First-principles data

* trigonal CoNi4Ru2Al4 (space group No. 156): PET-OMat-S (machine-learned potential) compression modulus 165 GPa
* tetragonal LiHgPS4 (space group No. 82): PET-MAD-S 1.6+D3(BJ) (machine-learned potential) compression modulus 29 GPa
* tetragonal Fe6CoPt2Ru (space group No. 99): SevenNet-0 (machine-learned potential) compression modulus 181 GPa
* TlPb2F5 (space group I4/mmm): vdW-DF3-opt2 compression modulus 32 GPa
* tetragonal NaTl2TaSe4 (space group No. 121): PBEsol compression modulus 25 GPa
* tetragonal Ta5Fe (space group No. 123): EAM (force field) compression modulus 173 GPa
* rhombohedral VHg (space group No. 166): MACE-MPA-0 (machine-learned potential) (remark: not the ground state) compression modulus 103 GPa
* orthorhombic Rb2TlAs (space group No. 38): PBEsol compression modulus 15 GPa
* Hg8SSe7 (space group P3m1): SevenNet-0 (machine-learned potential) compression modulus 42 GPa
* tetragonal Hf2Ti2BiSb (space group No. 107): PBEsol compression modulus 123 GPa
* La4NbAs2Te (space group P2/m): PBEsol compression modulus 60 GPa
* FeCu7 (space group Fm-3m): PBEsol (remark: not the ground state) compression modulus 166 GPa
* rhombohedral Sc3Ti5P8 (space group No. 166): PET-OMat-S (machine-learned potential) compression modulus 117 GPa
* monoclinic PbHgS2 (space group No. 12): MACE-MPA-0 (machine-learned potential) compression modulus 55 GPa
* tetragonal LiSr2AgO4 (space group No. 123): vdW-DF2 compression modulus 82 GPa
* tetragonal UNiSn2 (space group No. 129): PET-OMat-S (machine-learned potential) (remark: not the ground state) compression modulus 80 GPa
* PdNi12Ag3 (space group P4/mmm): EAM (force field) compression modulus 126 GPa
* monoclinic Co6InGa3Al2 (space group No. 8): SevenNet-l3i5 (machine-learned potential) compression modulus 173 GPa
* monoclinic HfV2C2 (space group No. 12), atomic ordering with C2/m symmetry: PET-OMAD-S (machine-learned potential) compression modulus 203 GPa
* hexagonal LuAg2 (space group No. 191): PET-MAD-S 1.6 (machine-learned potential) compression modulus 78 GPa
* trigonal HgZn5S5Se (space group No. 156): LDA compression modulus 78 GPa
* tetragonal FeIr2Al4 (space group No. 139), with the lattice vectors of FeCo2Al4: MACE-MPA-0 (machine-learned potential) compression modulus 317 GPa
* tetragonal Sc2OsPd (space group No. 123), with the lattice vectors of Sc2OsNi: PET-OMat-S (machine-learned potential) compression modulus 169 GPa
* PtRuNi2Al4 (space group Amm2): MACE-MPA-0 (machine-learned potential) compression modulus 183 GPa
* Cr3Ru (space group Pm-3n), on the lattice of Cr3Co: PET-OMat-S (machine-learned potential) compression modulus 373 GPa
* orthorhombic KCaNb2O6 (space group No. 65): SevenNet-0 (machine-learned potential) compression modulus 153 GPa
* tetragonal TiMnPd6 (space group No. 123): PET-OMat-S (machine-learned potential) compression modulus 155 GPa
* CsGa6 (space group Pm-3m): PBEsol compression modulus 34 GPa
* cubic CdAg3 (space group No. 221): PBEsol compression modulus 107 GPa
* Hf2ReCo3 (space group P63/mmc): PET-OMat-S (machine-learned potential) compression modulus 201 GPa
* trigonal TaSi4C5 (space group No. 156): PET-MAD-S 1.6 (machine-learned potential) (remark: doubtful: the cell is unstable against strain in DFT) compression modulus 207 GPa
* tetragonal Ta5VSi4 (space group No. 83): PET-OMat-S (machine-learned potential) compression modulus 202 GPa